Calculated properties

[PBE0-D3(BJ)/SMD//B3LYP-D4] Si etch reaction in which HF(aq) and H3O⁺(aq) cleave the Si-Si bond of the model cluster SiH(OH)2-SiH3, associative mechanism, 3 additional explicit waters, preformed etchant complex at 1 mol/L (remark: this method missed its lab check; the change with temperature is unreliable): log₁₀(k_TST/s⁻¹) per bond (80 °C, [preassociated etchant] = 1 M) = -3.8
[r2SCAN with a full core hole] a-InZnO (In:Zn = 2:1), O atom (of a hydroxyl; neighbours In at 2.13 Å (which has 5 O), Zn at 2.25 Å (4 O), In at 2.28 Å (6 O); H at 1.018 Å; 1.02 Å from the defect) at interstitial H (charge +1; as a hydroxyl; nearest metals In at 2.5 Å, In at 2.6 Å, Zn at 2.7 Å, In at 2.8 Å and Zn at 2.9 Å), 1 eV broadening applied, energy calibrant: measured ZnO peak (remark: not checked against measurements; a learned potential made the glass): absolute height of the 1st of 2 peaks in the oxygen K-edge absorption spectrum = 0.84 Mb, σ_peak (O K-edge, 2nd of 2 peaks) = 1.32 Mb
[harmonic transition-state theory on rev-vdW-DF2] the reaction AlH3(N(CH3)3)* → AlH2(N(CH3)3)* + H* on Al-terminated θ-CuAl2(001) precovered with 1.1 hfac per nm², 1.83 nm² cell, hfac: hexafluoroacetylacetonate (remark: this method missed its lab check on clean surfaces' barriers; may be too fast, as any rise to the separated fragments isn't counted): log10 k_f(200 °C) in s⁻¹ = 9.3, log10 k_f(300 °C) in s⁻¹ = 10.0, log10 k_f(400 °C) in s⁻¹ = 10.5, log10 of the reactive sticking coefficient at 300 °C, neglecting site blocking by the layer = 0.0
[LAK on r2SCAN geometries] amorphous In-Ga-Zn-O (In:Ga:Zn = 1:2:1), O atom (bonded to 2 In and 2 Zn; 3.00 Å from the defect) at interstitial H (charge +1; as a hydroxyl; nearest metals Ga at 2.5 Å, Zn at 2.5 Å, Zn at 2.6 Å, In at 2.8 Å and Ga at 3.0 Å) (remark: such values missed their lab check; a learned potential made the glass; the sign means little, as η is near 1): oxygen-17 quadrupolar coupling C_Q = 2.24 MHz
[rev-vdW-DF2//r2SCAN+rVV10] F/Ag(111) with 3.5 F atoms nm⁻² adsorbed on the originally clean surface, removal of one surface atom as Ag(g), A = 0.86 nm² per surface cell (remark: not checked against measurements; an upper bound): removal energy at the easiest site found, with any ligands taken from the surface = 3.14 eV
[HSE06] 4H-SiC, gold-for-silicon substitution (AuSi), 4H structure, Si h-site, defect charge +1, spin state S = 1, approximate point group Cs (remark: the ground state is unsure): integrated spin density summed over all Au sites = 0.38 electrons, integrated spin density summed over all C sites = 1.46 electrons, integrated spin density summed over all Si sites = 0.17 electrons
[DD-PBE0 on HSE06 geometries] α-GaN, oxygen–vacancy complex (ON–VN), charge +1, spin 1/2, about Cs symmetry, nucleus: N with 4 Ga at 1.94 to 1.95 Å, 3.73 Å from the atom with the most spin, mean of 2 alike: ¹⁴N isotropic hyperfine coupling constant = 13.0 MHz, ¹⁴N anisotropic hyperfine constant b (A∥ = a + 2b) = 1.43 MHz, ¹⁴N quadrupole coupling constant e²qQ/h = 0.39 MHz, ∫(ρ↑ − ρ↓) dV over the atom's Voronoi cell = 0.032 electrons
[optB88-vdW//rev-vdW-DF2] reaction MoCp2Cl2* → Mo(cyclo[CCHCHCHCH])CpCl2* + H* on Mo(110) precovered with 3.4 C2H5 per nm², lateral cell area: 1.75 nm² (remark: the same calculation in rev-vdW-DF2 missed its lab check on clean surfaces' barriers; further bonds break past the saddle): change in transition-state energy from the clean surface, with both energies relative to the gas = -0.07 eV
[HSE06-D3(BJ)//r2SCAN+rVV10] fluorinated monoclinic HfO2(-111), with 18.3 F per nm², reaction Hf(NMe3)* + 4 F* → Hf vacancy + HfF4(NMe3)(g) at a top Hf atom (originally bonded to 6 F; already out on the surface, 6.3 Å from its lattice site), in a rebuilt form of the surface, 1.31 nm² cell (remark: not checked against measurements; the surface has many rebuilt forms, and lower ones may exist; the surface is metastable, as it has a lower form): etch product desorption energy = 3.10 eV
[r2SCAN molecular dynamics] SiO2, recoiling Si atom, α-quartz structure, bonded to 4 O, 180-atom cell at 0 K, kicked along [-0.41 0.18 0.24 -1], 51° from pointing at a bonded neighbour, on a line that passes 1.2 Å from the O atom 1.1 Å ahead, one trajectory after a recoil of 32.6 eV: excess potential energy over the defect-free crystal at t = 37.91 fs = 23.02 eV, excess potential energy over the defect-free crystal at t = 56.02 fs = 24.08 eV, excess potential energy over the defect-free crystal at t = 84.11 fs = 22.88 eV, excess potential energy over the defect-free crystal at t = 124.62 fs = 21.04 eV, excess potential energy over the defect-free crystal at t = 184.76 fs = 17.97 eV, excess potential energy over the defect-free crystal at t = 275.79 fs = 16.41 eV
[r2SCAN+rVV10] a free-standing (100) film of 8 cation layers cut from rock salt (Fm-3m) AlN, 2×2 cell, with 2 HF taken up on each face per 32 Å² cell (remark: not checked against measurements; it may have no barrier to the lower form; only metastable): (d_1,2 − d_bulk)/d_bulk for cation planes numbered from the surface (mean over both sides of the slab) = 2.9 %, (d_2,3 − d_bulk)/d_bulk for cation planes numbered from the surface (mean over both sides of the slab) = -0.1 %, (d_3,4 − d_bulk)/d_bulk for cation planes numbered from the surface (mean over both sides of the slab) = 0.1 %, (d_4,5 − d_bulk)/d_bulk for cation planes numbered from the surface (mean over both sides of the slab) = 0.1 %
[r2SCAN+rVV10] hydroxylated monoclinic HfO2(-111), with 2.3 terminal OH, 2.3 bridging OH and 2.3 H2O per nm², reaction O-H* + ZrCp(NMe2)3 → O-Zr(C5H5)(NMe2)2* + HNMe2 (first ligand exchange), 1.31 nm² cell: q_B(reacting H, TS) = 0.63 e, q_B(reacting Zr, TS) = 2.31 e, q_B(reacting N, TS) = -1.25 e
[r2SCAN] ruthenium silicide RuSi [Pm-3m], osmium in an interstitial position (Os_i) (remark: not checked against measurements; it pushes an atom of Ru off its site): E_sol(Os) vs. bulk Os = 7.89 eV
[r2SCAN] Si [Fd-3m], Hf substituting for Si at the 90° Shockley partial, Burgers vector 1/6⟨112⟩, line along ⟨110⟩, glide plane (111), core structure: glide set, with the double-period reconstruction, one defect per 15.4 Å of line (remark: not checked against measurements): core-site defect level (0/-1) above bulk E_v = 0.54 eV
[r2SCAN on HSE06 geometries] c-BN, silicon–hydrogen complex (Si_B–H_i), charge +1, spin 1/2, about C3v symmetry, nucleus: B with 4 N at 1.53 to 1.60 Å and 1 H at 1.60 Å, 1.6 Å from the atom with the most spin, mean of 3 alike (remark: this charge is never the stable one; in a test radical the isotropic part was over 25% off the all-electron value): a_iso(¹¹B) = 10.2 MHz, ¹¹B anisotropic hyperfine constant b (A∥ = a + 2b) = 1.38 MHz
[optB88-vdW//rev-vdW-DF2] decomposition step of surface-bound cyclic C(O)CH2CH2CHCHCH2CH2CH to cyclic C(O)CH2CH2CCHCH2CH2CH plus adsorbed H on Pt(111) (remark: not checked against measurements): reaction energy at infinite separation of the adsorbed species = 0.10 eV
[ωB97X-D3(BJ)] gaseous Hf(NMe2)3(SMe), name: tris(dimethylamido)(methanethiolato)hafnium: θ_max(N–Hf–S) = 112 degrees
[r2SCAN+rVV10] Re_2 on clean GaAs(110), most stable flat-lying geometry (remark: may include a change of the surface itself; an atom lies within the surface; the flat form isn't level): minimum intra-cluster Re-Re bond length = 2.21 Å, nearest-neighbor distance to a surface Ga atom = 2.41 Å, q_B(cluster) = 0.24 e, μ_spin(cluster), Hirshfeld = 0.4 Bohr magnetons, cluster/support interaction energy with the isolated cluster kept at its adsorbed geometry (positive for attraction) = 6.16 eV
[a mean-field microkinetic model on optB88-vdW//rev-vdW-DF2 (worse than guessing on published processes)] Rh(EtCp)(chd)/purge/H2/purge sequence for thermal Rh ALD on Rh(211), doses: 10 Pa for 2 s then 100 Pa for 10 s, with 5 s purges, chd: 1,3-cyclohexadiene (remark: this model missed its lab check; every site acts as a step edge in the model; the precursor already loosens a ligand as it lands; the model has no sink for the precursor's carbon, so any that stays limits growth; no growth of Rh, with solid C favoured; that may be false, as this functional puts deposition too far uphill): net growth per cycle of rhodium at a deposition temperature of 200 °C = 0.0082 atoms/nm²
[r2SCAN] GaN, layered hexagonal, buckling suppressed by constraint, In dopant on 16.7% of cation sites, +3% biaxial strain relative to the wurtzite phase's (0001) plane, one Ga40In8N48 SQS cell (remark: not checked against measurements): total energy difference with respect to the wurtzite-phase film = 414.6 meV per formula unit
[r2SCAN] beta-Ga2O3 [C2/m], P on O's site, on the O site with 4 Ga neighbours at a mean 2.01 Å, net spin 1 μB at charge +4 and 0 μB at charge +3 (remark: it has rearranged away from the named sites; one charge is never the lowest (negative U); the same atoms are lower as another defect; an unsure charge correction; such energies were too low in their lab check): E_em^vert (e⁻ capture, initial q = +4) = 0.50 eV
[r2SCAN+rVV10] hydroxylated bixbyite In2O3(111), with 3.4 bridging OH per nm², C atom (in C5H7O2; bonded to H and 2 C) of reacted acetylacetone (enol) (split into C5H7O2 (on In) and H (on O)), coverage 0.56 per nm² (remark: other products may be lower): d_C-H = 1.08 Å, interatomic distance between bonded C atoms = 1.40 Å, height h above the top non-H atom of the adsorbate-free slab = 2.1 Å
[r2SCAN-D4/SMD//B3LYP-D4 with 12 explicit outer waters] the aqueous equilibrium [Zn(C2H3N3)2(H2O)4]²⁺ ⇌ [Zn(C2H2N3)(C2H3N3)(H2O)4]⁺ + H⁺, ligand, in any protonation state: 1,2,4-triazole (remark: the same calculation in ωB97M-V/SMD missed its lab check; the method's mean absolute error on like measurements is 2.6 log units): acid ionization constant (pK_a) at 25 °C = 3.6
[PBEsol ΔSCF on r2SCAN+rVV10 geometries] bare Ta(110) slab, Ga atom (in C2H5Ga; bonded to C, and to 3 Ta of the surface) of reacted GaEt3 (split into C2H5Ga (on Ta), C2H5 (on Ta), C2H4 (on Ta) and H (on Ta)), 0.81 nm⁻² coverage (remark: its lab check passed, but had no case like this; its calibration, in a metal, may not carry over; other products may be lower): Ga 2p3/2 binding energy (referenced to the Fermi level, calibrated to one measured line) = 1115.94 eV